DFT results

Task: estimate the r2SCAN on r2SCAN+rVV10 geometries result for a Si atom (bonded to H and 3 C) of intact adsorbed SiHMe3 on β-Si₃N₄ (0001) surface without adsorbates (areal coverage of 0.67 per square nanometer) (remark: the surface is metastable, as it has a lower form; at best metastable, as a reacted form is lower).
Answer: Bader charge of Si (ground state) 2.74 e, Bader charge of Si (with the core hole, counting its charge) 1.74 e and adsorbate's gain of Bader electrons with the core hole (which overstates the charge transfer) 0.20

Task: estimate the r2SCAN result for a Zn atom (bonded to 4 O; 2.41 Å from the defect) at an O vacancy with one H 3.7 Å away (charge -1; as H on metal; the missing O was bonded to 4 Zn; the metals nearest to the vacant site are Zn at 1.3 Å, Zn at 1.7 Å, Zn at 1.7 Å, Zn at 2.8 Å and In at 3.3 Å) in amorphous In-Zn mixed oxide with a molar In-to-Zn ratio of 1:3 (remark: not checked against measurements; a learned potential made the glass; it may ionize in a larger cell; metals trap two of the electrons, and in HSE06 such forms are almost never as stable as charge +1; includes a lasting rearrangement of the glass; without the cell's charged background, about 0.2 eV higher per unit of positive charge; with the core hole its sign may differ).
Answer: initial-state Zn 1s binding-energy shift (relative to its element's mean in the defect-free film) 0.02 eV and initial-state Zn 1s binding-energy shift (relative to the same atom without the defect) 0.13 eV

Task: estimate the ωB97M-V/SMD//B3LYP-D4 result for the aqueous cleavage of the Si-N bond of Si(CH3)(OH)2-NHSiH3 (a cluster model of SiCN) by HF with HCl (3 further explicit waters, etchant at 1 mol/L, its parts already together, associative path) (remark: this method missed its lab check; the change with temperature is unreliable; ωB97M-V's Si-N barriers are far below those from measured etch rates).
Answer: Gibbs energy barrier at 80 °C (largest rise from the reactants or any minimum reached first) 32.6 kJ/mol and log10 of the Eyring rate per bond in s⁻¹ (80 °C, 1 mol/L of preassociated etchant) 8.0

Q: What does HISS give for a-InGaZnO (In:Ga:Zn = 2:1:2) with one O atom replaced by F (where the host O had one 1.98 Å bond to Zn and two bonds to In of 2.08 and 2.09 Å) (remark: a learned potential made the glass; not checked against measurements; one site in one model)?
A: The Fermi level, counted upwards from the conduction band minimum, at which the ion takes two electrons and parts into a neutral O vacancy and a distant ion (charge +1) is 0.33 eV.

Q: What does r2SCAN molecular dynamics give for a recoiling S atom in MoS2 (2H polytype, bonded to 3 Mo, 150-atom cell at 0 K, at r2SCAN+rVV10's lattice, kicked about 3° off the line of one of its bonds, away from that neighbour, 98° from pointing at a bonded neighbour, 133° from the c axis, on a line that passes 0.2 Å from the S atom 4.8 Å ahead, one trajectory after a recoil of 9.09 eV)?
A: The kinetic energy of the struck atom (at 445.94 fs) is 0.01 eV.

Q: What does optB88-vdW//rev-vdW-DF2 give for N₂O* dissociation to NO* + N* on CO/Ir(111) with 7.8 CO species/nm² (lateral cell area: 1.03 nm²) (remark: the same calculation in rev-vdW-DF2 missed its lab check on clean surfaces' barriers; the barrier may be too high, as the path starts above the reactants' lowest state; the layer rearranges into a higher form than its reference, and a lower one may exist)?
A: The reverse activation barrier from the separately adsorbed products is 1.44 eV, the energy of the transition state relative to the gas-phase reactant is 0.40 eV and the energy of the transition state less that on the clean surface, both relative to the gas is 0.62 eV.

Task: estimate the r2SCAN + T-matrix and Boltzmann transport result for Mo on Zn's site in wurtzite ZnO (space group P63mc) (charge +2, 2 unpaired electrons, no free-carrier scattering, 1e20 defects/cm³, averaged over directions) (remark: this method missed its lab check on dopants that give free carriers; the defect's scattering is probably a little low; leaves out scattering by the defect's spin or reorientation; rough, as an atom is too loosely held to be harmonic; its structure depends on the supercell's size).
Answer: lattice thermal conductivity at 300 K (with only the defect's force-constant change) 26.9 W/(m K)

Q: What does r2SCAN give for an extra Ir atom in hydrogenated amorphous silicon carbide (SiC:H) with 42% H (charge +1, mean over cells' lowest sites) (remark: this method missed its lab check; the glass is a bond-switching model)?
A: The distance from Ir to its nearest atom is 1.87 Å.

Task: estimate the r2SCAN+rVV10//rev-vdW-DF2 result for BH2Cl adsorbed on Rh(100) (remark: the same calculation in rev-vdW-DF2 missed its lab check on binding energies; some starts fell apart, so it may be short-lived).
Answer: harmonic free energy of adsorption at 10 Pa (200 °C) -1.32 eV, harmonic free energy of adsorption at 10 Pa (300 °C) -1.07 eV and harmonic free energy of adsorption at 10 Pa (400 °C) -0.82 eV

Q: What does r2SCAN on HSE06 geometries give for the Ta–Sc complex (Ta(Hf)–Sc(Hf)) in monoclinic HfO₂ (charge -1, spin 1/2, about C1 symmetry, nucleus: Hf with 7 O at 2.04 to 2.24 Å, 3.42 Å from the atom with the most spin) (remark: hardly checked against measurements for such a metal; the isotropic part lacks core polarization)?
A: The isotropic ¹⁷⁷Hf hyperfine coupling a is 19.6 MHz and the axial ¹⁷⁷Hf hyperfine coupling b (A∥ = a + 2b) is -0.29 MHz.

Task: estimate the PBEsol result for Zn segregated to the coincidence interface between Ru(0001) and N-terminated wurtzite AlN(0001̄) (solute coverage 1 atom per 0.76 nm², 4:3 coincidence cell, 30° rotation, AlN strained 0.5% and 0.5%) (remark: the same calculation in r2SCAN missed its lab check; an idealized interface, with no sites tried inside the AlN; includes a transfer of charge that parted faces wouldn't have).
Answer: Rice-Wang change in the work of separation per solute atom (negative if embrittling) (solute on the AlN fracture surface) -2.10 eV

Task: estimate the r2SCAN+rVV10 result for a neutral Sb atom on N's site in clean AlN(0001)-2×2 with Al adatoms (1.00 nm² cell) (remark: includes a rearrangement of the surface).
Answer: change in the cell's outward dipole (with Sb in the second atomic layer, from the slab with Sb in the sixth atomic layer) -0.46 e Å and change in the cell's outward dipole (with Sb in the fourth atomic layer, from the slab with Sb in the sixth atomic layer) -0.11 e Å